When La- and P-codoped o-Hf$_{0.5}$Zr$_{0.5}$O$_2$ (Pca2₁), La at 3.12% and P at 3.12% of the cation sublattice (unstressed, disorder represented by a single Hf$_{15}$Zr$_{15}$LaPO$_{64}$ quasirandom cell) is calculated with r²SCAN+rVV10, the effective coordination number of lanthanum is 6.8, the mean interatomic distance from La to its bonded neighbors is 2.381 Å, the effective coordination number of hafnium is 6.6, the mean interatomic distance from Hf to its bonded neighbors is 2.126 Å, the effective coordination number of zirconium is 6.5 and the mean interatomic distance from Zr to its bonded neighbors is 2.140 Å.
We ran r²SCAN+rVV10 on polar o-Hf$_{0.5}$Zr$_{0.5}$O$_2$ co-doped with cation-site La (6.25%) and anion-site Cl (3.12%) (unstressed, disorder represented by a single Hf$_{15}$Zr$_{15}$La$_2$O$_{62}$Cl$_2$ quasirandom cell) and found that its effective coordination number of lanthanum is 6.8, its mean interatomic distance from La to its bonded neighbors is 2.412 Å, its effective coordination number of hafnium is 6.6, its mean interatomic distance from Hf to its bonded neighbors is 2.141 Å, its effective coordination number of zirconium is 6.5 and its mean interatomic distance from Zr to its bonded neighbors is 2.148 Å.
When Hf$_{0.5}$Zr$_{0.5}$O$_2$:La,Gd (antipolar Pbca, La = 3.12% of cations, Gd = 3.12% of cations, compensating V_O = 1.56% of O sites) (unstressed, disorder represented by a single Hf$_{15}$Zr$_{15}$LaGdO$_{63}$ quasirandom cell) is calculated with r²SCAN+rVV10, the effective coordination number of lanthanum is 6.3, the mean interatomic distance from La to its bonded neighbors is 2.402 Å, the effective coordination number of hafnium is 6.7, the mean interatomic distance from Hf to its bonded neighbors is 2.129 Å, the effective coordination number of zirconium is 6.7 and the mean interatomic distance from Zr to its bonded neighbors is 2.149 Å.
When La-doped antipolar orthorhombic Pbca HfO$_2$ with 6.25% La on the cation sites and 1.56% charge-compensating O vacancies on the O sites (Hf$_{30}$La$_2$O$_{63}$ SQS supercell, one configuration, matched to the polar phase's (111) plane at 0% biaxial strain, own lowest-energy orientation) is calculated with r²SCAN+rVV10, the effective coordination number of lanthanum is 6.5, the mean interatomic distance from La to its bonded neighbors is 2.385 Å, the effective coordination number of hafnium is 6.7, the mean interatomic distance from Hf to its bonded neighbors is 2.133 Å, the effective coordination number of oxygen is 3.4 and the mean interatomic distance from O to its bonded neighbors is 2.137 Å.
When t-phase ZrO$_2$ (P42/nmc) doped with 6.25% La (cation-site basis) and 3.12% Cl (anion-site basis) (unstressed, disorder represented by a single Zr$_{30}$La$_2$O$_{62}$Cl$_2$ quasirandom cell) is calculated with r²SCAN+rVV10 (remark: the tetragonal cell is distorted, and is tetragonal only on average), the effective coordination number of lanthanum is 7.3, the mean interatomic distance from La to its bonded neighbors is 2.431 Å, the effective coordination number of zirconium is 6.5, the mean interatomic distance from Zr to its bonded neighbors is 2.150 Å, the effective coordination number of chlorine is 3.5 and the mean interatomic distance from Cl to its bonded neighbors is 2.622 Å.